Compound; Functional; Remark; Formation energy E_f [eV/atom]
non-crystalline Si₀.₅₉Ta₀.₃La₀.₁₁O₁.₅₅N₀.₃₆₄; r²SCAN; a learned potential made the glass; -2.588
non-crystalline (SiO₂)₀.₆₀₁(La₂O₃)₀.₂₄₅(Ta₂O₅)₀.₁₅₄; r²SCAN; a learned potential made the glass; -3.232
non-crystalline Si₀.₇₆Mg₀.₂₄O₁.₀₃₂N₀.₄₈₆; r²SCAN; a learned potential made the glass; -2.24
amorphous Al55Y31Si14 oxide; r²SCAN; a learned potential made the glass; -3.316
non-crystalline (SiO₂)₀.₇₃₄(La₂O₃)₀.₁₇₇(Y₂O₃)₀.₀₈₉; r²SCAN; a learned potential made the glass; -3.288
non-crystalline Al₀.₅₆Si₀.₄₄O₀.₉₇N₀.₅; r²SCAN; a learned potential made the glass; -2.322
non-crystalline Si₀.₇₃Sc₀.₂₇O₁.₀₁₂N₀.₅₆₉; r²SCAN; a learned potential made the glass; -2.368
non-crystalline As₄₁Te₃₉.₅Se₁₉.₅ (at.%); r2SCAN+D3; a learned potential made the glass; 0.0707
amorphous Si44La37Al19 oxide; r²SCAN; a learned potential made the glass; -3.296
non-crystalline Ge₃₃Si₁₄Te₃₉.₂Se₁₃.₈ (at.%); r2SCAN+D3; a learned potential made the glass; -0.00903
non-crystalline Si₁₆As₃₀Sb₁₁Se₄₃ (at.%); r2SCAN+D3; a learned potential made the glass; -0.145
non-crystalline Sr₀.₅₇Si₀.₄₃O₀.₉₅₃N₀.₃₁₈; r²SCAN; a learned potential made the glass; -2.647